1. SiO<sub>2</sub>(101) surface (α-cristobalite) bearing 4.9 OH/nm² as single silanols, reaction O-SiH(NMe2)2* + NH3 → O-SiH(NH2)(NMe2)* + HNMe2 (co-reactant's ligand exchange; following O-H* + SiH(NMe2)3 → O-SiH(NMe2)2* + HNMe2; the grafted Si is bonded to one O of the surface), lateral cell area of 1.63 nm²: RPBE//r2SCAN+rVV10 (remark: r2SCAN+rVV10 missed its lab check on barriers; a higher saddle may lie on the way; the saddle covers only a later part of the step; the saddle may be that of another motion) activation barrier, largest rise from a minimum to a saddle 0.91 eV, transition-state energy relative to the separated reactants 0.57 eV